First-principles data

Within DFT (r2SCAN), an O atom (bonded to 3 Ga; to 1 In and 3 Ga without the defect; 2.64 Å from the defect) at an O vacancy with one H 4.1 Å away (charge -1; as H on metal; the missing O was bonded to 1 In and 2 Ga; the metals nearest to the vacant site are In at 1.6 Å, In at 1.6 Å, In at 2.9 Å, In at 3.2 Å and Ga at 3.5 Å) in non-crystalline In-Ga oxide of metal composition In:Ga = 2:1 (remark: not checked against measurements; a learned potential made the glass; metals trap two of the electrons, and in HSE06 such forms are almost never as stable as charge +1; without the cell's charged background, about 0.2 eV higher per unit of positive charge; with the core hole its sign may differ) is found to have an initial-state O 1s core-level shift (CLS) from the mean O binding energy in the defect-free film of 0.29 eV and an initial-state ΔBE(O 1s) vs. the same atom without the defect of -0.44 eV.
An O atom (bonded to 3 Ga and 1 Zn; 2.94 Å from the defect) at interstitial H (charge -1; as H on metal; nearest metals Ga at 1.5 Å, Zn at 2.4 Å, Ga at 2.5 Å, Ga at 2.9 Å and Ga at 3.3 Å) in non-crystalline Ga-Zn oxide of metal composition Ga:Zn = 2:1 was studied in DFT (r2SCAN) (remark: not checked against measurements; a learned potential made the glass; usually not the lowest form at this charge; without the cell's charged background, about 0.2 eV higher per unit of positive charge; with the core hole its sign may differ), where its initial-state O 1s core-level shift (CLS) from the mean O binding energy in the defect-free film equals -0.15 eV and its initial-state ΔBE(O 1s) vs. the same atom without the defect equals 0.07 eV.
Within DFT (r2SCAN), an O atom (bonded to 3 In; 3.65 Å from the defect) at an O vacancy holding one H (charge -1; as H on metal; the missing O was bonded to 3 In and 1 Zn; nearest metals In at 1.9 Å, In at 2.1 Å, In at 2.6 Å, Zn at 2.7 Å and In at 2.9 Å) in non-crystalline In-Zn oxide of metal composition In:Zn = 2:1 (remark: not checked against measurements; a learned potential made the glass; it may ionize in a larger cell; metals trap two of the electrons, and in HSE06 such forms are almost never as stable as charge +1; without the cell's charged background, about 0.2 eV higher per unit of positive charge; with the core hole its sign may differ) is found to have an initial-state O 1s core-level shift (CLS) from the mean O binding energy in the defect-free film of -0.19 eV and an initial-state ΔBE(O 1s) vs. the same atom without the defect of 0.00 eV.
Within DFT (r2SCAN), an O atom (bonded to 1 In, 1 Ga and 1 Zn; 3.32 Å from the defect) at an O vacancy (charge 0; the missing O was bonded to 2 In and 2 Ga; nearest metals Ga at 1.8 Å, In at 1.9 Å, Ga at 2.4 Å, In at 2.6 Å and Ga at 3.4 Å) in amorphous InGaZnO4 of low density (5.53 g/cm³) (remark: not checked against measurements; a learned potential made the glass; with the core hole its sign may differ) is found to have an initial-state O 1s core-level shift (CLS) from the mean O binding energy in the defect-free film of 0.04 eV and an initial-state ΔBE(O 1s) vs. the same atom without the defect of 0.08 eV.
An O atom (bonded to 2 Ga and 1 Zn; 3.04 Å from the defect) (the higher in shift of 2 such) at an O vacancy with one H 2.9 Å away (charge -1; as H on metal; the missing O was bonded to 3 Ga; the metals nearest to the vacant site are Ga at 1.5 Å, Ga at 1.6 Å, Ga at 2.1 Å, Ga at 3.1 Å and Ga at 3.5 Å) in non-crystalline Ga-Zn oxide of metal composition Ga:Zn = 5:1 was studied in DFT (r2SCAN) (remark: not checked against measurements; a learned potential made the glass; metals trap two of the electrons; without the cell's charged background, about 0.2 eV higher per unit of positive charge; with the core hole its sign may differ), where its initial-state O 1s core-level shift (CLS) from the mean O binding energy in the defect-free film equals -0.03 eV and its initial-state ΔBE(O 1s) vs. the same atom without the defect equals 0.00 eV.